Calculated properties

clean NiAl(110), ordered monolayer of the thiol C12H10S (R-SH → RS* + ½ H2, R = biphenyl-4-yl), areal density 3.46 nm⁻², 2-molecule supercell | rev-vdW-DF2 (remark: this kind of calculation missed its lab check) | SAM thickness (uncoated surface's top atom to molecules' top atom, H atoms excluded): 8.1 Å
reorganized form of the bare monoclinic ZrO2 (001) facet after HF adsorption to a coverage of 16.8 nm⁻², removal of one surface atom as ZrF4(g), 1.07 nm² supercell | rev-vdW-DF2//r2SCAN+rVV10 (remark: not checked against measurements; a rebuilt layer, which a real surface needn't reach; an upper bound) | E_rem, lowest value among the sites found, any ligands sourced from the surface: 2.55 eV
α-aluminum oxide (R-3c), substitutional In impurity at the Al site (In_Al), net spin moment: 1 μB for charge -1, 0 μB for charge -2 | DD-r2SCAN (remark: one charge is never the lowest (negative U)) | double acceptor level (1−/2−) above Ev: 8.67 eV | double acceptor level (1−/2−) below Ec: 1.48 eV
metal-ferroelectric-metal stack of (001)-oriented Pca2_1 Hf0.5Zr0.5O2 and Si-terminated CoSi2(001) at zero bias, 8 cation planes thick, ordered alloy, fluorite-type CoSi2 strained to fit the film, abrupt single-domain model, polarization counted from cubic fluorite, with 1/2 O added and 1/2 H added for each outermost cation at its top interface | r2SCAN+rVV10 (remark: not checked against measurements; the electrode is strained by up to 5.1%; an electrode reconstructed; electrons in the film probably pin an interface's barrier) | change in mean electron barrier of both interfaces on polarization reversal (Pup − P_down): -1.13 eV
reaction CH3C(O)2CHC(CH2)O* + O* → CH3C(O)2CHC(CH)O* + OH* on the Ir(100) surface | RPBE//rev-vdW-DF2 (remark: not checked against measurements) | reaction energy with each species adsorbed separately: -0.09 eV
a-In–Ga–Zn–O with cation ratio In:Ga:Zn = 3:2:1, O atom (bonded to 2 In and 1 Ga; 2.43 Å from the defect) at an O vacancy holding two H (charge 0; as two H on metals; the missing O was bonded to 2 In and 2 Ga; nearest metals Ga at 1.6 Å, Ga at 1.9 Å, In at 2.9 Å, In at 3.4 Å and In at 3.5 Å) | LAK on r2SCAN geometries (remark: such values missed their lab check; a learned potential made the glass; includes a lasting rearrangement of the glass) | oxygen-17 quadrupolar coupling C_Q: 5.51 MHz
B4 zinc oxide, Br interstitial migration, path: the lowest for long-range travel, charge -1 | GGA-PBEsol (remark: not checked against measurements) | diffusion barrier: 0.71 eV
Ga-Zn-O in the amorphous phase (Ga:Zn at. ratio 1:2), 12 O atoms (those within 4 Å of the defect) at an O vacancy holding one H (charge -1; as H on metal; the missing O was bonded to 1 Ga and 3 Zn; nearest metals Ga at 1.8 Å, Zn at 2.1 Å, Zn at 2.2 Å, Zn at 2.8 Å and Zn at 3.2 Å) | r²SCAN (remark: not checked against measurements; a learned potential made the glass; metals trap two of the electrons, and in HSE06 such forms are almost never as stable as charge +1; without the cell's charged background, about 0.2 eV higher per unit of positive charge) | average initial-state O 1s core-level binding energy shift relative to the same atoms in the defect-free structure: 0.12 eV